We ran optB88-vdW on hexagonal C2 Hf1 Zr1 [P-6m2, No. 187] and found that its electronic DOS in a window of about ±0.2 eV centered on the Fermi energy is 0.095 states/eV per atom.
We ran PET-OMat-S+D3(BJ) (machine-learned potential) on tetragonal N2 Sc1 Y1 [P-4m2, No. 115] (remark: without LO-TO splitting) and found that its highest optical phonon frequency at Γ is 579 1/cm.